Within SevenNet-0 (machine-learned potential), a neutral Co-on-Ti antisite in TiNbCo4 (F-43m) (24-atom cell, from the pure elements) is found to have an E_f of 1.3 eV.
Within DFT-PBE, Mg3ZnSn2O8 (R-3m) is found to have a formation energy from the elements of -2.0 eV per atom.
Within PET-MAD-S 1.6 (machine-learned potential), S(P) in MoP (P3m1) (1-in-18 replacement) is found to have a substitutional energy of 0.5 eV.
La2YLuO6 (P3m1) was studied in WC, where its theoretical Eg (direct) equals 3.458 eV.